First-principles data

An ultrathin sheet of 4H-tin disulfide (1 monolayer) was studied in hybrid DFT (HSE06), where its conduction band minimum below the vacuum level equals 4.92 eV. In the lab, SnS2 (P-3m1) shows an electron affinity of 4.16 eV (single crystal, 300 K, slight surface contamination, possible band bending, XPS and IPES). Within DFT (LDA), an ultrathin sheet of coccinite (mercuric iodide) (3 layers thick) is found to have a conduction band minimum below the vacuum level of 4.58 eV.